DFT results

* trigonal Al$_{3}$CuTi (space group P3m1): HSE06 density of states within about 0.2 eV of the Fermi level 0.462 states/eV per atom, shear modulus (Hill average) 48.07 GPa, Young's modulus (Hill average) 123.9 GPa, elastic constant C11 157.0 GPa, elastic constant C12 71.47 GPa, elastic constant C13 57.20 GPa
* ZnSiAs2 (space group R3m), +1% biaxial strain in the (11-20) plane: PET-MAD-S 1.6 (machine-learned potential) lowest optical phonon at the zone centre (negative if imaginary) 65.96 cm⁻¹